DFT results

Al3SnGeSb3 (R3m) | r2SCAN+rVV10 | rigidity modulus: 33 GPa | modulus of elasticity: 82 GPa
Ta3C2 (R-3m) | r2SCAN+rVV10 | rigidity modulus: 181 GPa | modulus of elasticity: 451 GPa
YOsGe (Pnma) | r2SCAN | rigidity modulus: 54 GPa | modulus of elasticity: 144 GPa
CdPd15Pt18Se30 (P-43m) | r2SCAN | rigidity modulus: 33 GPa | modulus of elasticity: 90 GPa